HSE06 hybrid DFT predicts that a (100)-oriented surface of tetragonal barium metatitanate (space group #99) (terminated by a half layer of TiO2, with BaO beneath, from the bulk band edges) has a conduction band minimum below the vacuum level of 3.21 eV. In the lab, BaTiO3 (P4mm) shows an electron affinity of 3.82 eV.

HSE06 hybrid DFT gives the magnesium plutonium bromide MgPuBr4 (space group #10) a computed 1L band gap of 0.84 eV.